Crystal & Space group & Case & Theory & Remark & Result \\
\hline
hexagonal As3 Ca5 H1 & P6_3/mcm, hexagonal & -1% (0001) biaxial strain & GLLB-SC & - & calculated bandgap energy 1.45 eV \\
MnFePd2 & I-4m2 & - & PBEsol & - & magnetic moment 0.15 μB/atom \\
B2 ScRu & Pm-3m, cubic & - & PBE & - & stiffness matrix element C44 44.27 GPa; Poisson's ratio (Voigt–Reuss–Hill average) 0.330; longitudinal sound velocity vl (polycrystalline) 5.429 km s⁻¹; isotropic aggregate VS 2.736 km s⁻¹; Debye temperature from elastic constants 358.1 K \\
rhombohedral Al1 O3 Y1 & R32, rhombohedral & - & MACE-MPA-0+D3(BJ) (machine-learned potential) & - & minimum optical phonon frequency ω_min at the Γ point (imaginary modes negative) 129.4 cm-1 \\
orthorhombic In1 O6 Pb2 V1 & Amm2, orthorhombic & - & PET-MAD-S 1.6 (machine-learned potential) & - & Hill shear modulus 26.00 GPa; E_VRH 70.00 GPa; Poisson's ratio (Voigt–Reuss–Hill average) 0.346; longitudinal sound velocity vl (polycrystalline) 3.751 km s⁻¹; isotropic aggregate VS 1.820 km s⁻¹; Debye temperature from elastic constants 250.8 K \\
In3GaAl2Sb6 & P-4m2 & +2% biaxial strain in the (001) plane & PBEsol & doubtful & elastic strain energy 5.114 meV/atom \\
In5GaP6 & P3m1 & - & PET-OMat-S (machine-learned potential) & - & Hill shear modulus 32.72 GPa; E_VRH 83.03 GPa; stiffness matrix element C11 105.1 GPa; stiffness matrix element C12 42.04 GPa; stiffness matrix element C13 29.52 GPa; stiffness matrix element C33 126.3 GPa \\
tetragonal Cl2 In1 Li1 & P4/mmm, tetragonal & - & HSE06 & - & calculated minimum direct energy gap 3.328 eV \\